Computed values

3R-copper indium oxide, Gd substituting for In, 1/7 substitution by optB88-vdW+U+SOC -> net spin moment of the cell 6.954 μB, largest spin moment on one atom 6.790 μB, largest orbital moment on one atom, in size 0.010 μB
sodium uranium fluoride Na2UF6 in P-3, trigonal by DFT (PBEsol) -> calculated widest gap near the Fermi level 4.215 eV, calculated gap between filled and empty levels 0.233 eV
scandium silver telluride Sc6AgTe2 in P-62m, hexagonal, (10-10) slab, 20.2 Å thick film by r2SCAN meta-GGA -> calculated band gap 0.00 eV
gadolinium pyrogermanate (Gd2Ge2O7) in C2/m, monoclinic, N substituting for O (site 3 of 3), 1/21 substitution by DFT (PBEsol) -> lattice constant a 7.095 Å, lattice constant b 9.212 Å, lattice constant c 4.949 Å, mean distance from the doped site to its nearest neighbour 1.814 Å, change in volume per atom -0.123 %
Ta-Pt-Pd compound Ta2PtPd4 in C2/m, monoclinic, (0 0 1) slab, 12.6 Å thick film by HSE06 hybrid DFT -> work function 4.65 eV
Y-Zr-Zn compound YZr2Zn in P4mm, tetragonal, (1 1 0) slab, 9.3 Å thick film by r2SCAN meta-GGA -> mean distance to the nearest neighbour 2.923 Å, distance between the film's outermost nuclei 7.609 Å, shortest distance between two atoms 2.725 Å
ordered HfAs0.5P0.5 in R-3m, rhombohedral, W substituting for Hf, 1/32 substitution by AM05 (remark: doubtful: it includes the strain energy of another functional's geometry) -> substitution energy 2.91 eV
zinc aluminum tin nitride Zn3Al2Sn3N8 in Pm, monoclinic, neutral Al vacancy (site 2 of 2), cell size N_atoms = 32 by r2SCAN meta-GGA -> density of states within about 0.4 eV of the Fermi level 0.244 states/eV per atom